Calculated properties

gas-phase dissociative electron attachment e⁻ + C6F12O → (CF3)2CFCO⁻ (as loosely held pieces) + C2F5, parent molecule: perfluoro(2-methyl-3-pentanone)
functional: ωB97M-V//ωB97X-D3(BJ)
remark: not checked against measurements
reaction threshold energy from thermochemistry at 0 K: 0.69 eV